Simulation summary

- WGe$_{2}$ (Pnma, #62): r2SCAN ω$_{p}$ (E ∥ a) 1.5 eV, plasma frequency along the b axis 1.8 eV, ħω_p,c 1.6 eV
- C$_{4}$H$_{8}$Br$_{2}$CdN$_{8}$ (P2$_{1}$/c, #14): HSE06 high-frequency dielectric constant ε$_{∞}$ 2.99, index of refraction 1.73, Δn 0.301, normal-incidence reflectance below the band gap 0.072, α$_{el}$ 26.2 Å³ per formula unit
- NbCl$_{4}$ (C2/m, #12), p-type transport: r2SCAN + SOC (remark: The undoped crystal's own electrons and holes change the coefficient by 10 μV/K or more up to 10¹⁹ per cm³ at 900 K, and the second set's often at heavier doping and lower temperature too. Those values, of which some even have their sign reversed, hang on the gap, and on giving electrons and holes the same relaxation time. r2SCAN usually makes a gap too narrow. HSE06 gives these bands a gap of 2.02 eV; The holes are so heavy that they may hop rather than move in bands, which the calculation assumes) (S²σ/τ)_max at T = 300 K 1.6 ×10¹⁰ W/(m K² s), (S²σ/τ)_max at T = 600 K 0.85 ×10¹⁰ W/(m K² s), (S²σ/τ)_max at T = 900 K 0.57 ×10¹⁰ W/(m K² s)
- W3MoTe2Se6 (P-6m2), at 600 K: r2SCAN+rVV10 median heat-carrier speed in the least thermally conductive direction 1.3 km s⁻¹, median lifetime of heat-carrying phonons along the direction of lowest thermal conductivity 84 ps